First-principles data

[PBEsol] (001)-oriented tetragonal RhCu surface in I4₁/amd, tetragonal, t_film = 11.1 Å: vacuum work function = 5.11 eV
[PBEsol] (100)-oriented tetragonal BaMgAg surface in P4/nmm, tetragonal, t_film = 4.7 Å: vacuum work function = 2.30 eV
[vdW-DF3-opt2] TaRh3, (111) film, about 11 Å thick, with Pd for the outermost Rh: vacuum work function = 5.33 eV
[HSE06] TaNb₂, (001)-oriented film, ca. 10 Å thick, outermost niobium exchanged for vanadium: vacuum work function = 3.39 eV
[vdW-DF-cx] (110)-oriented orthorhombic CaAuIn₂ surface in Cmcm, orthorhombic, t_film = 8.4 Å: vacuum work function = 2.65 eV
[r2SCAN] (001)-oriented orthorhombic ZrPdSb surface in Pnma, orthorhombic, t_film = 4.0 Å: vacuum work function = 3.86 eV
[r²SCAN+SOC] (100)-oriented tetragonal AgCuZn₂ surface in I4̄m2, tetragonal, t_film = 9.3 Å: vacuum work function = 4.30 eV
[r2SCAN] (001)-oriented tetragonal Ru₄Ir₄Ni surface in I4/mmm, tetragonal, t_film = 3.8 Å: vacuum work function = 5.24 eV
[LDA] (100)-oriented orthorhombic Ru₃Ir surface in Imm2, orthorhombic, t_film = 8.1 Å: vacuum work function = 4.56 eV
[HISS] (110)-oriented tetragonal Y₂PtIn surface in P4/mmm, tetragonal, t_film = 7.5 Å: vacuum work function = 3.56 eV
[HSE06] Pt5In, (010) film, about 8 Å thick ({110} on the underlying cubic axes), with Au for the outermost Pt: vacuum work function = 4.92 eV
[PBEsol] SrNiSi2 in R3m, (11-20) surface, 9.7 Å film: vacuum work function = 3.43 eV